PbZnTe2 in P3m1, #156, freestanding sheet, 1 layer; rVV10; cleavage energy E_cl: 0.33 J m⁻²
OsO2Cl2 in I4/mmm, #139, freestanding sheet, 1 layer; r²SCAN+D3(BJ)-ATM (remark: doubtful); cleavage energy E_cl: 0.22 J m⁻²
CaSn2O3 in Pnma, #62, freestanding sheet, 2 layers; HSE06+D3; cleavage energy E_cl: 0.29 J m⁻²
ZrSn2S2Se4 in C2/m, #12, freestanding sheet, 2 layers; SevenNet-l3i5+D3(BJ) (machine-learned potential); cleavage energy E_cl: 0.36 J m⁻²
ordered MoS0.6Se1.4 in Cm, #8, freestanding sheet, 2 layers; rVV10; cleavage energy E_cl: 0.48 J m⁻²
ZrSnSe4 in Pmn21, sheet, 1 layer; r²SCAN+D3(BJ); cleavage energy E_cl: 0.31 J m⁻²
ordered In0.5Ga0.5S0.5Te0.5 in R3m, #160, freestanding sheet, 3 layers; r²SCAN+D3(BJ)-ATM+SOC; cleavage energy E_cl: 0.27 J m⁻²
CdAlCl4 in P-1, #2, freestanding sheet, 1 layer; r²SCAN+D3(BJ); cleavage energy E_cl: 0.16 J m⁻²
PtSSe in C2/m, #12, freestanding sheet, 1 layer; HSE06+D3; cleavage energy E_cl: 0.33 J m⁻²
Pt3Sn2SeS9 in Cm, sheet, 2 layers; MACE-MPA-0+D3(BJ) (machine-learned potential); cleavage energy E_cl: 0.52 J m⁻²
PbMn2I6 in C2/m, #12, freestanding sheet, 2 layers; r²SCAN+rVV10; cleavage energy E_cl: 0.20 J m⁻²
ordered HfS0.2Se1.8 in Cm, #8, freestanding sheet, 1 layer; PET-OMat-S+D3(BJ) (machine-learned potential); cleavage energy E_cl: 0.42 J m⁻²
Hf4SnSe9Te in Cm, #8, freestanding sheet, 1 layer; rVV10; cleavage energy E_cl: 0.37 J m⁻²
CoCl3 in P-31m, sheet, 4 layers; r²SCAN+rVV10; cleavage energy E_cl: 0.23 J m⁻²
In2Te5(II) in C2/c, sheet, 1 layer; rVV10; cleavage energy E_cl: 0.38 J m⁻²
uranyl metaborate in C2/c, #15, freestanding sheet, 1 layer; r²SCAN+D4; cleavage energy E_cl: 0.35 J m⁻²